Calculated properties

Calculations on an O vacancy with added S near the interface of amorphous HfO2 on amorphous In3GaZn2O8 (0.5 Å into the amorphous In3GaZn2O8 from interface 1) with HISS (remark: one site in one model; one charge is only metastable; the glass itself may hold the carrier; includes a wider rearrangement of the stack; the same calculation in HSE06 missed its lab check) yield a +4/+3 trap level above the valence band edge of amorphous In3GaZn2O8 of 3.55 eV.